Ru$_{2}$AlSi (space group Fm-3m, #225) by DFT-r2SCAN → nearest neighbours (Ru–Al) 2.54 Å, nearest neighbours (Ru–Si) 2.54 Å
Tm6PuO12 (space group R-3) by DFT-r2SCAN (remark: 4f levels left out) → energy above hull 0.0 meV/atom, density 9.56 g/cm³, net moment without 4f moments 2 μB per formula unit